Computed values

formula	case	method	remark	energy per unit area to cleave the Rh just behind its interfacial layer [J/m^2]
coincidence interface of Rh(111) with Si-terminated 3C-SiC(111)	near-coincidence 4:3 cell, rotated through 30°, SiC layer under 0.7% and 0.7% in-plane strain	r²SCAN+rVV10	not checked against measurements; an idealized interface	4.53
the coincidence interface of Rh(111) with bcc Ta(110)	matched at 6:5 surface cells, rotated by 19.5°, Ta strained by -0.4% and -2.4%	GGA-PBEsol	not checked against measurements; an idealized interface	3.85
the coincidence interface of Rh(111) with O-terminated α-quartz SiO2(0001)	matched at 13:4 surface cells, rotated by 13.9°, SiO2 strained by -1.5% and -1.5%	r²SCAN+rVV10	not checked against measurements; an idealized interface; the bare oxygen-rich face may have a lower form; its electronic or magnetic state is unsure; the clean interface may be only metastable	5.44
the coincidence interface of Rh(111) with two sheets of graphene	matched at 13:16 surface cells, rotated by 13.9°, graphene strained by -1.6% and -1.6%	RPBE+D4	not checked against measurements; an idealized interface; its dispersion energy is unsure	6.33